DFT results

r2SCAN on r2SCAN+rVV10 geometries run on Ir(111) with one fcc-bound O atom per four top-layer Ir atoms (2×2 periodicity), surface Ir atom (bonded to 9 Ir, and to C of the adsorbate; 1.1 Å below the adsorbate-free surface's top heavy atom) beside intact adsorbed CF, adsorbate coverage of 0.98 per nm² (remark: at best metastable, as a reacted form is lower; a bond of the surface opens) finished: Bader effective charge of iridium in the ground state = 0.07 e, atoms-in-molecules (AIM) charge on Ir with the core vacancy present and its charge counted = -0.10 e